{"formula": "PdCaSb₂O₆", "sg": "R3", "xc": "MACE-MPA-0 (machine-learned potential)", "single-crystal elastic constant C44 [GPa]": 9.22, "ν (Hill average)": 0.351, "longitudinal sound speed in the polycrystalline material [km/s]": 3.551, "transverse elastic wave velocity in the polycrystal [km/s]": 1.700, "Debye temperature Θ_D from the average sound velocity [K]": 229.8}
{"formula": "Nb₂CSb", "sg": "P6₃/mmc", "case": "in the Hf₂CSb lattice", "xc": "HISS", "minimum optical phonon frequency ω_min at the Γ point (imaginary modes negative) [cm-1]": 45.44}
{"formula": "intermetallic FeCoNi₂", "sg": "P4/mmm", "case": "ε_biax = +2% in the (001) plane, all other strains zero", "xc": "PBEsol+DMFT", "largest local d moment surviving at long times in the paramagnet [μ_B]": 2.479, "max. instantaneous d moment [μ_B]": 2.725}
{"formula": "Al₂Ga₂P₃N", "sg": "P3m1", "xc": "HSE06", "remark": "doubtful: it includes the strain energy of another functional's geometry", "formation energy from the elements [eV/atom]": -0.5}
{"formula": "cadmium zirconium oxide Cd₂ZrO₄", "sg": "Pbam", "xc": "r2SCAN+D3(BJ)-ATM", "minimum optical phonon frequency ω_min at the Γ point (imaginary modes negative) [cm-1]": 71.49, "orientationally averaged electronic relative permittivity ε_r,∞": 4.782, "n_∞ (orientational average)": 2.187}
{"formula": "LaAlSe2", "sg": "Pmn21", "xc": "AM05", "calculated bandgap [eV]": 1.1}
{"formula": "intermetallic Rh₃Cu₆In₂Sn", "sg": "C2/m", "xc": "r2SCAN", "cell volume per atom [Å³ per atom]": 14}
{"formula": "titanium silicide Ti₂Si", "sg": "I4/mcm", "xc": "r2SCAN", "remark": "without LO-TO splitting", "highest optical phonon frequency at Γ [cm-1]": 453}
{"formula": "zirconium nickel copper silicide ZrNiCuSi₂", "sg": "I-4m2", "case": "+2.4% uniaxial deformation along [100]", "xc": "r2SCAN", "cell volume per atom [Å³ per atom]": 14}
{"formula": "lutetium iridium silicide LuIrSi₃", "sg": "I4mm", "xc": "r2SCAN", "near-Fermi-level density of states (DOS, window half-width ≈ 0.2 eV) [states/eV per atom]": 0.236}
{"formula": "rubidium actinium bismuth sulfide Rb₂AcBiS₄", "sg": "P2/m", "case": "at 4 gigapascals", "xc": "r2SCAN", "remark": "without LO-TO splitting", "highest optical phonon frequency at Γ [cm-1]": 276}
{"formula": "AlN", "sg": "F-43m", "case": "-1.5% uniaxial strain along [111]", "xc": "LDA", "E(ε) − E(0) [meV/atom]": 3.176, "uniaxial tensile stress (negative in compression) [GPa]": -6.704}
{"formula": "Ba2Ca2Ag3AuBi4", "sg": "Cm", "xc": "PBEsol", "average distance from Au to its 3 nearest neighbors [Å]": 2.853, "average distance from Ag to its 3 nearest neighbors [Å]": 2.874}
{"formula": "lead tin zinc telluride Pb₂Sn₂ZnTe₅", "sg": "P3m1", "xc": "SevenNet-l3i5 (machine-learned potential)", "remark": "without LO-TO splitting", "highest optical phonon frequency at Γ [cm-1]": 161}
{"formula": "Na2TlNbO4", "sg": "I-42m", "case": "-3% biaxial strain in the (001) plane, other dimensions held", "xc": "GAM", "calculated bandgap [eV]": 3.4}
{"formula": "Al₄NP₃", "sg": "Amm2", "case": "ε_biax = +1.5% in the (001) plane, all other strains zero", "xc": "GFN1-xTB (tight binding)", "E(ε) − E(0) [meV/atom]": 4.319, "half-trace of the in-plane stress tensor (compression negative) [GPa]": 2.294}
{"formula": "strontium beryllium phosphide SrBe₂P₂", "sg": "I4/mmm", "xc": "SOGGA11", "remark": "without LO-TO splitting", "highest optical phonon frequency at Γ [cm-1]": 560}
{"formula": "lithium tantalum niobium oxide Li₂TaNbO₆", "sg": "Amm2", "case": "under biaxial strain of +1% in the (001) plane", "xc": "HSE06", "calculated bandgap [eV]": 5.1}
{"formula": "indium telluride In₂Te", "sg": "R-3m", "xc": "r2SCAN", "cell volume per atom [Å³ per atom]": 31}
{"formula": "intermetallic NbMoCo₆", "sg": "P4/mmm", "xc": "SOGGA", "formation energy from the elements [eV/atom]": -0.1}
{"formula": "CaGeIn₄S₈", "sg": "R3m", "xc": "PBEsol", "remark": "without LO-TO splitting", "highest optical phonon frequency at Γ [cm-1]": 347}
{"formula": "LiNi2Au9", "sg": "P-3m1", "xc": "r2SCAN", "remark": "without LO-TO splitting", "highest optical phonon frequency at Γ [cm-1]": 297}
{"formula": "silver boride Ag₂B", "sg": "P6₃/mmc", "xc": "AM05", "near-Fermi-level density of states (DOS, window half-width ≈ 0.2 eV) [states/eV per atom]": 0.341}
{"formula": "LaAu2Ga2", "sg": "I4/mmm", "xc": "PBEsol", "near-Fermi-level density of states (DOS, window half-width ≈ 0.2 eV) [states/eV per atom]": 0.541, "G_VRH [GPa]": 29.88, "polycrystalline Young's modulus (Hill) [GPa]": 81.60, "single-crystal elastic constant C11 [GPa]": 145.7, "single-crystal elastic constant C12 [GPa]": 57.14, "single-crystal elastic constant C13 [GPa]": 92.83}